Simulation summary

With HSE, we obtain for a neutral Ge monovacancy (next to 2 C) in Ge3C2 in Imm2 (30-atom cell, Ge-rich) (remark: doubtful: it includes the strain energy of another functional's geometry) a formation energy of 1.3 eV.
Calculations on a neutral Ru monovacancy in Ru-Ga compound RuGa in P4/mmm (under -1.5% of biaxial strain in the (001) plane, 32-atom cell, Ga-rich) with PET-MAD-S 1.6 (machine-learned potential) yield a formation energy of -0.1 eV.
With HSE, we obtain for a neutral Cu self-interstitial in barium copper tin antimonide (BaCuSnSb) in P21/m (32-atom cell, from the pure elements) (remark: doubtful: it includes the strain energy of another functional's geometry) a formation energy of 0.8 eV.
Calculations on a neutral Ag-on-In antisite in Y3PtAuAgIn3 in P3 (27-atom cell, from the pure elements) with optPBE-vdW (remark: doubtful: it includes the strain energy of another functional's geometry) yield a formation energy of 0.4 eV.
With r²SCAN, we obtain for a neutral Ba self-interstitial in BaGeOsO6 in P312 (27-atom cell, from the pure elements) a formation energy of -1.3 eV.
With HSE, we obtain for a neutral Cu vacancy (site 2 of 4) in PtPd2Cu9 in P4/mmm (48-atom cell, from the pure elements) (remark: doubtful: it includes the strain energy of another functional's geometry) a formation energy of 1.2 eV.
Calculations on a neutral Sn monovacancy (site 3 of 3) in Pb4Sn3S4Se3 in Cm (42-atom cell, from the pure elements) with r²SCAN+SOC (remark: doubtful: it includes the strain energy of another functional's geometry) yield a formation energy of 0.8 eV.
Calculations on a neutral Tb monovacancy in sodium terbium sulfide (NaTbS2) in R-3m (28-atom cell, from the pure elements) with r²SCAN yield a formation energy of 10.0 eV.
With GGA-PBEsol, we obtain for a neutral Ba-on-Bi antisite in Ba-Au-Bi compound BaAu3Bi3 in P63/m (28-atom cell, from the pure elements) a formation energy of -1.5 eV.
With GGA-PBEsol, we obtain for a neutral N vacancy (site 6 of 8) in ScInAl6N8 in P3m1 (64-atom cell, from the pure elements) a formation energy of 5.1 eV.
Calculations on a neutral Ti monovacancy in titanium tin oxide (Ti6Sn2O) in P-3m1 (27-atom cell, from the pure elements) with MACE-MPA-0 (machine-learned potential) yield a formation energy of 1.4 eV.
Calculations on neutral H at an interstitial site in Ga4Al4P7As in P1 (32-atom cell, from the pure elements) with GGA-PBEsol yield a formation energy of 1.7 eV.
With r²SCAN+rVV10, we obtain for a neutral Al monovacancy (site 1 of 5) in indium aluminum antimonide (InAl5Sb6) in P3m1 (48-atom cell, from the pure elements) (remark: doubtful) a formation energy of 2.7 eV.
Calculations on a neutral P monovacancy (site 1 of 3) in InAl5P3Sb3 in P3m1 (48-atom cell, from the pure elements) with PET-OMat-S (machine-learned potential) yield a formation energy of 3.1 eV.
With BLYP, we obtain for a neutral Cu-on-Zr antisite in ZrNi4Cu in F-43m (24-atom cell, from the pure elements) (remark: doubtful: it includes the strain energy of another functional's geometry) a formation energy of 3.1 eV.
With GGA-PBEsol, we obtain for neutral O at an interstitial site in ordered Hf3.5Zr0.5N3 in Pm (28-atom cell, from the pure elements) a formation energy of -5.0 eV.